First-principles data

Compound  Space group  System  Functional  Remark  Result  measured
the gas-phase reaction Si(CH3)2(N(CH3)2)2 + HOSiH2OSiH2OH → Si(CH3)2(N(CH3)2)(OSiH2OSiH2OH) + HN(CH3)2  -  path: proton relay through the neighboring OH; second reactant: a molecular model of a pair of neighbouring silanols; surface modeled: silica  transition-state theory with Eckart tunneling on ωB97M-V//ωB97X-D3(BJ)  not checked against measurements; the direct proton transfer may be lower; a far lower saddle may exist  log10 of the reaction probability per collision (100 °C, high-pressure limit) -19.7; log10 of the reaction probability per collision (200 °C, high-pressure limit) -17.6; log10 of the reaction probability per collision (300 °C, high-pressure limit) -16.2; log10 of the reaction probability per collision (400 °C, high-pressure limit) -15.2  -
non-crystalline InGaZnO4 formed by cooling at 270 kelvin per picosecond  -  Zn atom (bonded to 4 O; 2.51 Å from the defect) at interstitial H (charge -1; as a hydroxyl; nearest metals Zn at 2.4 Å, Zn at 2.5 Å, Ga at 2.5 Å, Zn at 2.9 Å and Zn at 3.1 Å)  LAK on r2SCAN geometries  such values missed their lab check; a learned potential made the glass; metals trap two of the electrons, and in HSE06 such forms are almost never as stable as charge +1  quadrupole coupling C_Q of ⁶⁷Zn 20.6 MHz  -
Zr(NMe2)4 adsorbed on bare Co(0001)  -  coverage 0.68 per nm², intact  r2SCAN+rVV10  -  deformation energy of the surface 0.94 eV; deformation energy of the adsorbate 1.81 eV; interaction energy of the deformed adsorbate and surface -5.56 eV; nonlocal dispersion term of the adsorption energy -1.28 eV  -
amorphous Al2O3 with 7.2 OH/nm²  -  reaction O-H* + MoCl5 → O-MoCl4* + HCl at a full inhibitor layer of CF3C2H4SH (bound by CF3C2H4SH + OH* → C3H4SF3* + H2O; 2.7 per nm²), less one molecule per cell,, 1.11 nm² cell, gas at 10 Pa  transition-state theory on r2SCAN+rVV10  not checked against measurements; an unconfirmed saddle; one patch of a glass that a learned potential made; the slab has a lower form; with estimated vibrations  log10 of the prefactor of the reaction from the adsorbed state in s⁻¹ (400 °C) 13.2; log10 of the rate constant of the reaction from the adsorbed state in s⁻¹ (400 °C) 1.7  -
uncharged aqueous species [MoO2(C2H5O2)(OH)(H2O)]  -  distorted octahedral, singlet, ligand bound by 1 alcohol O and 1 alcohol OH, protonated at coordinated alcohol O; ligand, in any protonation state: ethylene glycol  B3LYP-D4/C-PCM with no outer waters  -  bond length from Mo to the ligand's alcohol O 1.924 Å; bond length from Mo to the ligand's alcohol OH 2.392 Å; bond length from Mo to oxo 1.708 Å; bond length from Mo to hydroxide 1.928 Å; bond length from Mo to water 2.429 Å  -
supported Ti_3 cluster on bare ZrN(100)  -  lowest flat-lying form  r2SCAN+rVV10  -  shortest Ti-Ti distance within the cluster 2.74 Å; shortest distance to a surface N atom 1.95 Å; net Bader charge on the cluster 0.80 e; net Hirshfeld spin moment on the cluster 3.3 μB; adhesion energy against the free cluster frozen in this shape (positive if bound) 8.80 eV  -
H:Si0.5Ge0.5(100)-(2×1) with both atoms of every dimer singly H-terminated  -  O atom (in O2; bonded to O, and to Si of the surface; one of 2 alike) of reacted O2 (inserted into a surface Si-Si bond), coverage 0.82 per nm²  HSE06 ΔSCF on r2SCAN+rVV10 geometries  not checked against measurements; one random arrangement of the alloy; other products may be lower; less sure, as electrons probably drifted into a level that the hole pulls down  core-level O 1s binding-energy shift (relative to O bonded to 2 H in gaseous H2O) -3.42 eV  -
TiSi2(001) (Strukturbericht C54, clean surface)  -  Si atom (bonded to 3 H, and to Ti of the surface) of intact adsorbed SiH4, coverage 0.64 per nm²  r2SCAN ΔSCF on r2SCAN+rVV10 geometries  its lab check passed, but had no case like this; the thin slab distorts; the surface is metastable, as it has a lower form  core-level Si 2p3/2 binding energy (from the Fermi level, calibrated to one measured line) 99.92 eV; core-level Si 2p3/2 binding-energy shift (relative to the substrate's own line) 0.95 eV; initial-state part of the Si 2p3/2 shift (relative to the substrate's own line) 0.30 eV; final-state (screening) part of the Si 2p3/2 shift (relative to the substrate's own line) 0.65 eV  -
hydroxylated hexagonal La2O3(0001) surface with 10.0 OH/nm²  -  reaction O-H* + O-Hf(NMe2)3* → (O)2Hf(NMe2)2* + HNMe2 (later ligand exchange; following O-H* + Hf(NMe2)4 → O-Hf(NMe2)3* + HNMe2; the grafted Hf is bonded to one O and two OH of the surface), 1.20 nm² cell  RPBE//r2SCAN+rVV10  r2SCAN+rVV10 missed its lab check on barriers  activation barrier 0.18 eV; reverse barrier (from the adsorbed products) 0.81 eV; overall barrier (largest rise from any state to a later one, desorption included) 0.18 eV  -
fluorinated m-HfO2(-111) with 18.3 F/nm²  -  ligand transfer F* + Al(C2H5)3 → C2H5* + AlF(C2H5)2, which hands C2H5 to a top Hf atom (originally bonded to 5 F and 3 O), 1.31 nm² cell  rev-vdW-DF2//r2SCAN+rVV10  not checked against measurements; the starting site has a lower form; the surface is metastable, as it has a lower form  adsorption energy before reaction (negative if bound) -0.75 eV; reaction energy (from the separated reactants to the separated products) 0.16 eV; reaction energy (from the separated reactants to the adsorbed products, before desorption) -1.45 eV; desorption energy of the gaseous product 1.61 eV  -
4H-SiC  -  Ta_Si, on the quasi-cubic site of Si, net spin 0 μB at charge +1 and 1 μB at charge 0  DFT (r2SCAN)  this method missed its lab check  transition level above valence band (+1/0) 2.17 eV; transition level below conduction band (+1/0) 0.44 eV  -
clean (0001) surface of ruthenium  -  reaction Hf(NEtMe)4 → Hf(NEtMe)3* + NEtMe* (Hf(NEtMe)4 = tetrakis(ethylmethylamido)hafnium) at a full inhibitor layer of acetic acid (bound by AcOH → C2H3O2* + ½ H2; 7.6 per nm²), less one molecule per cell,, 1.57 nm² cell  r2SCAN+rVV10  not checked against measurements; from a constrained structure, not a true saddle  transition-state energy (relative to the separated reactants) 2.86 eV; activation barrier (from the adsorbed state) 3.61 eV; shift of the transition-state energy by the inhibitor (inhibited less uninhibited surface, each at its best site) 5.95 eV  -
wurtzite GaN(0001) capacitor with shorted MoSi2(110) electrodes  -  8 cation planes thick, tetragonal MoSi2 strained to fit the film, single domain, planes counted from the interface that the polarization points away from  r2SCAN+rVV10  not checked against measurements; the electrode is strained by up to 5.8%; an electrode reconstructed; an interface reacted  density of states at the Fermi level in cation plane 1 0.015 per eV per cation; density of states at the Fermi level in cation plane 2 0.0014 per eV per cation; density of states at the Fermi level in cation plane 3 0.00025 per eV per cation; density of states at the Fermi level in cation plane 4 0.00016 per eV per cation; density of states at the Fermi level in cation plane 5 0.00056 per eV per cation; density of states at the Fermi level in cation plane 6 0.0039 per eV per cation  -
wurtzite GaN with substitutional Be (2.08% of cations) and substitutional O (2.08% of anions)  -  stress-free, one quasi-random Ga47BeN47O cell  r2SCAN+rVV10  this method missed its lab check  optical permittivity perpendicular to c 5.33; optical permittivity along c 5.48  -
diamond cubic Si  -  Mg_Si, charge -2, no free-carrier scattering, 1e20 defects/cm³, 300 K, relaxation-time approximation  HSE06 (partly with r2SCAN force constants) + T-matrix and Boltzmann transport  the same calculation in r2SCAN missed its lab check on dopants that give free carriers  phonon frequency (below which 50% of the heat is carried) 1.7 THz; phonon mean free path (below which 50% of the heat is carried) 1600 nm  -
Co adatom on Si-terminated fluorite CoSi2(311)  -  ideal cut, lowest-energy termination  DFT-PBEsol  the same calculation in r2SCAN missed its lab check on pure metals' adatoms; its lowest form is Si vacancy plus Si adatom plus Co adatom; a lower path may exist; this ideal face wouldn't be stable in equilibrium  migration barrier (across [0-11]) 2.59 eV; activation energy of diffusion, formation plus migration (across [0-11], stoichiometric crystal at 300 °C) 3.17 eV; saddle-point energy relative to the unreconstructed defect (across [0-11]) 2.58 eV  -
HfSiO4  I41/amd  vacancy of Si, charge -1, spin 1/2, about C1 symmetry, nucleus: Hf with 8 O at 1.97 to 2.40 Å, 3.2 Å from the atom with the most spin  hybrid DFT (HSE06)  the isotropic part lacks core polarization  principal ¹⁷⁷Hf hyperfine value (smallest in size) -5.01 MHz; principal ¹⁷⁷Hf hyperfine value (middle in size) -5.14 MHz; principal ¹⁷⁷Hf hyperfine value (largest in size) -5.72 MHz  -
interstitial S in the subsurface of Al/Ni-terminated NiAl(110)  -  1.4 S atoms/nm², most stable site 2.15 to 4.3 Å deep  rev-vdW-DF2  a whole plane shifted sideways, so it may depend on the slab's size; metastable, as a structure with a displaced host atom lies lower  largest displacement of a host atom 1.26 Å; strain energy of the host lattice 3.53 eV  -
heavily thallium-doped germanium (Fd-3m, 3.12% of sites substituted, 1.4×10²¹ cm⁻³)  -  periodic dopants in the neutral charge state, undoped r2SCAN lattice vectors, spin-orbit effects omitted, bottom of the conduction band taken at L  TASK on r2SCAN geometries  not checked against measurements  Fermi level below the valence band edge (undoped host with as many holes in rigid bands) 0.543 eV; density of states at the Fermi level (undoped host with as many holes in rigid bands) 4.4e+21 per eV per cm³  -
Al2SiO5 in non-crystalline form  -  reaction Si-O + HF → Si-F + H-O of one molecule with one Si-O bond, mean over 2 typical bonds  rev-vdW-DF2 on r2SCAN+rVV10 geometries  barely checked against measurements; a learned potential made the glass; probably about 0.2 eV too low, to judge by coupled cluster on molecules; the search is unsure in glasses with a metal; the molecule may have easier ways to react; includes the molecule's move from another atom, where it may react more easily  activation barrier (from the molecule's lowest state beside the bond) 1.33 eV  -
surface decomposition of CH3CHCH* to CH3CCH* + H* on the Si termination of tetragonal-phase MoSi2(112)  -  -  harmonic transition-state theory on rev-vdW-DF2  this method missed its lab check on barriers; the surface itself rearranges; the saddle is mainly another motion than the bond's breaking  log10 of the forward rate constant in s⁻¹ (200 °C) -3.5; log10 of the forward rate constant in s⁻¹ (300 °C) -1.0; log10 of the forward rate constant in s⁻¹ (400 °C) 0.7; log10 of the backward rate constant in s⁻¹ (300 °C, per site at unit coverages) -0.5  -
the gas-phase dissociative ionization e⁻ + Ga(O2CH)3 → Ga(O2CH)2 + O2CH⁺ (rearranged) + 2 e⁻  -  -  r2SCAN-D4//ωB97X-D3(BJ)  not checked against measurements  thermochemical threshold energy at 0 K 12.09 eV  -
gas-phase reaction Al(CH3)2Br → Al(CH3)2 + Br  -  -  optB88-vdW//PBE0-D3(BJ)  not checked against measurements  reaction enthalpy at 298 K 424.6 kJ/mol  -
an isolated pair of neutral Al and Cr atoms  -  lowest electronic state found, relative to the separate atoms  scalar-relativistic PBE0  not checked against measurements  interaction energy (1 Å apart) 64.76 eV; interaction energy (1.1 Å apart) 40.88 eV; interaction energy (1.2 Å apart) 26.56 eV; interaction energy (1.3 Å apart) 17.66 eV; interaction energy (1.4 Å apart) 11.92 eV; interaction energy (1.5 Å apart) 8.158 eV  -
dried a-SiO2 with strained, exposed Si sites and 1.4 free OH/nm²  -  reaction B2H6 → B2H5* + H* (in which further bonds part too, opening one of the surface's Si-O bonds), 1.45 nm² cell, gas at 10 Pa  transition-state theory on ωB97M-V//r2SCAN+rVV10  r2SCAN+rVV10 missed its lab check on sticking probabilities; one patch of a glass that a learned potential made; other bonds change too; the product can fall back, so it assumes a further step that takes 1 s; the slab has a lower form  log10 of the net rate per site in s⁻¹, ignoring competing reactions (150 °C) -3.1; log10 of the net rate per site in s⁻¹, ignoring competing reactions (250 °C) -2.3; log10 of the net rate per site in s⁻¹, ignoring competing reactions (350 °C) -1.8; log10 of the net rate per site in s⁻¹, ignoring competing reactions (450 °C) -2.1  -
wurtzite GaN  -  Cu_Ga, net spin 1 μB at charge -1 and 0 μB at charge -2  hybrid DFT (HSE06)  such energies were too low in their lab check  vertical photoionization energy (electron release from charge -2) 0.82 eV; vertical emission energy if radiative (hole capture at charge -2) 2.39 eV  -
L12 TiRh3  -  -  RPBE  -  lattice constant a 3.874 Å  a = 3.822 Å (Cu3Au type)
the gas-phase reaction AsH2(tBu) + NH3 → AsH2(NH2) + isobutane  -  -  PBE0-D3(BJ)  -  magnitude of the transition state's imaginary frequency 641 cm-1; N-H distance in the transition state (breaking bond) 1.102 Å; As-C distance in the transition state (breaking bond) 2.647 Å; C-H distance in the transition state (forming bond) 1.731 Å; As-N distance in the transition state (forming bond) 2.020 Å  -
homogeneous gas reaction in which RhCl3 and Al(C2H5)3 swap ligands to yield Rh(C2H5)Cl2 and Al(C2H5)2Cl  -  -  transition-state theory with Eckart tunneling on r2SCAN-D4//ωB97X-D3(BJ)  not checked against measurements; in ωB97M-V at 300 °C it's limited by collisions, so only an upper bound; a ground state's spin is unsure; overstated, as the saddle lies below the reactants; the pair may be trapped as a complex  log10 of the rate constant in cm³ molecule⁻¹ s⁻¹ (100 °C, high-pressure limit) -9.6; log10 of the rate constant in cm³ molecule⁻¹ s⁻¹ (200 °C, high-pressure limit) -9.5; log10 of the rate constant in cm³ molecule⁻¹ s⁻¹ (300 °C, high-pressure limit) -9.5; log10 of the rate constant in cm³ molecule⁻¹ s⁻¹ (400 °C, high-pressure limit) -9.5  -
gas-phase reaction SiMe3(NEtMe) → SiMe3 + NEtMe  -  -  a collision-limit estimate on CCSD(T)//PBE0-D3(BJ)  not checked against measurements  log10 of an upper bound on the high-pressure rate constant in s⁻¹ (200 °C) -24.1; log10 of an upper bound on the high-pressure rate constant in s⁻¹ (300 °C) -16.4; log10 of an upper bound on the high-pressure rate constant in s⁻¹ (400 °C) -11.1  -
the gas-phase dissociative ionization e⁻ + Fe(C4H6)(CO)2 → Fe(CO)2⁺ + 1,3-C4H6 + 2 e⁻  -  ligand: butadiene  PBE0-D3(BJ)//ωB97X-D3(BJ)  not checked against measurements; a ground state's spin is unsure  thermochemical threshold energy at 0 K 8.45 eV  -
polar orthorhombic (Pca21) HfO2 with Gd on 12.5% of the cation sites and Nb on 12.5% of the cation sites  -  stress-free, one quasi-random Hf24Gd4Nb4O64 cell, single domain, axis 1 the long one and 3 along the polarization as counted from fluorite  DFT-PBEsol  not checked against measurements  piezoelectric constant e33 -1.70 C/m²; piezoelectric constant e31 -2.02 C/m²; piezoelectric constant e32 -1.66 C/m²; piezoelectric constant e15 -0.31 C/m²; piezoelectric constant e24 0.83 C/m²  -